When CrInRbF4 (space group Cm) is calculated with r2SCAN+U, the ρ is 3.88 g/cm^3 and the decomposition energy ΔEd (compound minus competing phases) is 201 meV per atom.